{"formula": "2H-aluminum nitride", "case": "pair made of Ge incorporated on the Al sublattice and Ge incorporated on the Al sublattice (GeAl–GeAl), charge -1, spin 1/2, about Cs symmetry, nucleus: N with 3 Al at 1.86 to 1.89 Å and 1 Ge at 2.03 Å, 4.34 Å from the atom with the most spin, mean of 2 alike", "xc": "HSE06 hybrid DFT", "remark": "this charge is never the stable one", "¹⁴N HFC principal value Aii (lowest in magnitude) [MHz]": 17.0, "nitrogen-14 hyperfine interaction tensor eigenvalue with the middle absolute value [MHz]": 17.1, "largest-magnitude principal value of the ¹⁴N hyperfine tensor [MHz]": 22.6, "core-polarization contribution to the ¹⁴N isotropic hyperfine coupling constant [MHz]": -1.47}